Simulation summary

At the r²SCAN level, B4HfTi(100) surface in #119 (film thickness 6.4 Å) shows a specific surface energy of 3.8 J/m^2. At the HSE03 level, the (100) surface of CsK2AsO4 in I-42m (9.6 Å film) (remark: doubtful: it includes the strain energy of another functional's geometry) shows a specific surface energy of 0.3 J/m^2. According to HSEsol, GeTi2(001) surface in #129 (film thickness 14.2 Å) (remark: doubtful: it includes the strain energy of another functional's geometry) has a specific surface energy of 1.6 J/m^2. According to BLYP, the (010) surface of IrPtGe2 in P21/m (7.4 Å film) (remark: doubtful: it includes the strain energy of another functional's geometry) has a specific surface energy of 0.9 J/m^2. According to WC, Cd3Mg2S5(100) surface in #119 (film thickness 8.2 Å) has a specific surface energy of 0.5 J/m^2. According to PET-OMat-S (machine-learned potential), AgCuS(100) surface in #62 (film thickness 15.9 Å) has a specific surface energy of 0.6 J/m^2. At the HSE06 level, NiSc6Zn5(010) surface in #65 (film thickness 6.9 Å) (remark: doubtful: it includes the strain energy of another functional's geometry) shows a specific surface energy of 1.5 J/m^2. According to MACE-MPA-0 (machine-learned potential), BiNbO4(001) surface in #88 (film thickness 8.4 Å) has a specific surface energy of 0.4 J/m^2. At the r²SCAN level, the (001) surface of Ta4Nb in I4/m (8.2 Å film) shows a specific surface energy of 2.6 J/m^2. At the rMS-RPBEl level, Cr2LaP2(101) surface in #139 (film thickness 3.6 Å) (remark: doubtful: it includes the strain energy of another functional's geometry) shows a specific surface energy of 1.4 J/m^2. According to r²SCAN+SOC, the (010) surface of Cs2Cd2SnTe4 in C2/m (7.0 Å film) (remark: doubtful: it includes the strain energy of another functional's geometry) has a specific surface energy of 0.3 J/m^2. At the PBEsol level, CuInLa(10-10) surface in #189 (film thickness 12.9 Å) shows a specific surface energy of 1.2 J/m^2. At the MACE-MPA-0 (machine-learned potential) level, N2ScTi2(010) surface in #71 (film thickness 8.2 Å) shows a specific surface energy of 1.8 J/m^2. At the r²SCAN+SOC level, Mo2NbW3(110) surface in #74 (film thickness 6.1 Å) (remark: doubtful: it includes the strain energy of another functional's geometry) shows a specific surface energy of 3.7 J/m^2. According to HSE06, AlCuSe2(11-20) surface in #160 (film thickness 7.9 Å) (remark: doubtful: it includes the strain energy of another functional's geometry) has a specific surface energy of 0.2 J/m^2. According to PBEsol, IrTi4Zr(100) surface in #12 (film thickness 16.1 Å) has a specific surface energy of 2.4 J/m^2. At the MACE-MPA-0 (machine-learned potential) level, Hf2MgO5(001) surface in #63 (film thickness 10.4 Å) shows a specific surface energy of 1.6 J/m^2. At the vdW-DF3-opt1 level, the (010) surface of Zr2Ti2C3 in C2/m (4.8 Å film) (remark: doubtful: it includes the strain energy of another functional's geometry) shows a specific surface energy of 3.1 J/m^2. At the PBEsol level, CoCu4Ni5(110) surface in #123 (film thickness 7.0 Å) shows a specific surface energy of 2.4 J/m^2. At the rev-vdW-DF2 level, Au3Si2Sr(100) surface in #12 (film thickness 14.6 Å) (remark: doubtful: it includes the strain energy of another functional's geometry) shows a specific surface energy of 1.0 J/m^2. According to HISS+SOC, the (110) surface of CaMgAu2 in P4/mmm (4.8 Å film) (remark: doubtful: it includes the strain energy of another functional's geometry) has a specific surface energy of 0.7 J/m^2. At the PBEsol level, PdRh4(001) surface in #71 (film thickness 13.5 Å) shows a specific surface energy of 2.8 J/m^2. According to LDA, the (100) surface of Mg2La2Sb2N in I4/mmm (9.1 Å film) (remark: doubtful: it includes the strain energy of another functional's geometry) has a specific surface energy of 1.1 J/m^2. According to LDA, the (11-20) surface of Sc4C2SSe in P-6m2 (3.4 Å film) (remark: doubtful: it includes the strain energy of another functional's geometry) has a specific surface energy of 1.4 J/m^2. According to TM, Co3Fe2Ni2(100) surface in #12 (film thickness 7.7 Å) (remark: doubtful: it includes the strain energy of another functional's geometry) has a specific surface energy of 3.1 J/m^2. According to r²SCAN, Cd4MgSe2Te3(010) surface in #8 (film thickness 6.7 Å) has a specific surface energy of 0.3 J/m^2. According to MACE-MPA-0 (machine-learned potential), CoFe3Mn(010) surface in #8 (film thickness 3.9 Å) has a specific surface energy of 2.2 J/m^2. According to PET-OMAD-S (machine-learned potential), the (100) surface of TiPd7 in I4/mmm (7.7 Å film) has a specific surface energy of 1.9 J/m^2. At the rev-vdW-DF2 level, the (100) surface of BaAu2P4 in Fddd (6.5 Å film) (remark: doubtful: it includes the strain energy of another functional's geometry) shows a specific surface energy of 1.1 J/m^2. According to r²SCAN, AsFe3(0001) surface in #194 (film thickness 4.2 Å) has a specific surface energy of 1.4 J/m^2. At the HSE06 level, the (110) surface of SrCuMnSe3 in Cmcm (7.5 Å film) (remark: doubtful: it includes the strain energy of another functional's geometry) shows a specific surface energy of 0.3 J/m^2. According to SevenNet-l3i5 (machine-learned potential), Hf2InRh2(100) surface in #127 (film thickness 7.5 Å) has a specific surface energy of 1.3 J/m^2.